{"compound": "RuSi", "space_group": "Pm-3m", "system": "one Br atom captured by the Si monovacancy", "method": "PBEsol on rescaled r²SCAN geometries", "remark": "not checked against measurements; the small cell strains the interstitial, raising its energy", "log10 of the vacancy concentration per host atom required to trap 50% of the Br at 100 °C": -87.0, "log10 of the vacancy concentration per host atom required to trap 50% of the Br at 400 °C": -47.8, "log10 of the vacancy concentration per host atom required to trap 50% of the Br at 800 °C": -29.6}